First-principles data

Calculations on ScSiBr (space group P-3m1) with r²SCAN+rVV10 yield a net magnetic moment of 0.0 μB per atom.

Calculations on the (110) face of YNi2B2C (space group I4/mmm) (spin-unpolarized) with DFT-r2SCAN yield a surface energy of 1.9 J/m².

With r²SCAN+rVV10, we obtain for the lanthanum nickel antimonide LaNiSb (space group P63/mmc) a volume of 24 Å³ per atom.

Calculations on FeOCl-type ZrNI with r²SCAN+rVV10 yield a net magnetic moment of 0.0 μB per atom.

With DFT-r2SCAN, we obtain for Zr2AsP3 (space group P4/nmm) a density of 5.57 g/cm³, an energy above competing phases of 43 meV/atom, a cohesive energy of 5.09 eV/atom and a states at Fermi level of 0.34 per eV per atom.

With BEEF-vdW against the same mixture, we obtain for Pr3Pd6Ga2 intermetallic (space group Im-3m) (compare: mixture) an energy in BEEF-vdW above the mixture of its competing phases of 34 meV per atom.

With DFT-r2SCAN, we obtain for LuIrIn intermetallic (space group P-62m) a formation energy of -0.8 eV per atom.

Calculations on the tungsten aluminum boride WAlB (space group Cmcm) with DFT-r2SCAN yield a volume of 12 Å³ per atom.